| Crystal | Symmetry | System | Theory | Remark | Surface energy [J/m^2] |
|---|---|---|---|---|---|
| VSn2(0001) | P6422 | t_film = 4.9 Å | r²SCAN | - | 0.66 |
| Ru2PtCuAl2(110) | P4/mmm | t_film = 6.4 Å | r²SCAN+rVV10+SOC | doubtful: it includes the strain energy of another functional's geometry | 2.28 |
| AuIn8(100) | I4/mmm | t_film = 4.9 Å | GGA-PBEsol | doubtful: the cells may differ in a second way, such as a distortion that only some of them made, so their differences needn't come from the stated change | 0.54 |
| Rb2In2As2O | C2/m | (010) surface, 8.6 Å film | r²SCAN | - | 0.55 |
| Cu3Sn(10-10) | P63/mmc | t_film = 9.5 Å | GGA-PBEsol | - | 1.04 |
| Pd5In2Ge(100) | Pbam | t_film = 8.4 Å | GGA-PBEsol | - | 1.17 |
| Rb2AgNbSe4(100) | Fddd | t_film = 4.5 Å | SCAN+rVV10 | doubtful: it includes the strain energy of another functional's geometry | 1.00 |
| MgLu2TiO6 | R-3 | (11-20) surface, 10.9 Å film | HSE | - | 1.11 |
| Ba2Y2Ge2O | I4/mmm | (100) surface, 7.0 Å film | HISS | doubtful: it includes the strain energy of another functional's geometry | 1.07 |
| CaScHf2N4(110) | Imma | t_film = 4.6 Å | PET-MAD-S 1.6 (machine-learned potential) | - | 1.26 |
| GdRuSi(100) | P4/nmm | t_film = 8.3 Å | GGA-PBEsol | - | 1.74 |
| Ba4AsBr5 | Immm | (100) surface, 9.7 Å film | vdW-DF3-opt1 | doubtful: it includes the strain energy of another functional's geometry | 0.49 |
| ScO(11-20) | R-3m | t_film = 8.2 Å | HISS | doubtful: it includes the strain energy of another functional's geometry | 1.24 |
| D022-TiNi3(100) | - | t_film = 5.3 Å | MEAM (force field) | - | 2.40 |
| Sc6Si2C | Fm-3m | (111) surface, 20.0 Å film | HSE | doubtful: it includes the strain energy of another functional's geometry | 1.15 |
| Sc5Ag4Al(110) | P4/mmm | t_film = 9.6 Å | PET-MAD-S 1.6 (machine-learned potential) | - | 1.32 |